Calculated properties

formula  space group  case  theory  result
Pa2U2C3  C2/m  -  r2SCAN meta-GGA  formation energy -0.30 eV/atom
Ga19P7Se13  Cm  -  r²SCAN+rVV10  bulk modulus 42 GPa
ordered CdTe0.8S0.2  R3m  -  HSE06 hybrid DFT  calculated least direct gap 1.17 eV
Sc2Zr  Cmcm  (100) face  r2SCAN meta-GGA  surface energy 1.20 J/m2